Simulation summary

We ran r2SCAN+U on CaCdMn11Al7Si11O44(AsO4) [P1] and found that its rigidity modulus is 83 GPa and its Young modulus is 214 GPa.